| compound | space group | functional | magnitude of the valence-band spin splitting [meV] | valence-band spin-splitting constant [eV Å] | spin-splitting energy ΔE (CB) [meV] | spin-splitting parameter α of the conduction band [eV Å] |
|---|---|---|---|---|---|---|
| BaF10S2 | C2/c, #15 | r2SCAN with spin–orbit coupling | 0.00 | 0.00 | 0.00 | 0.00 |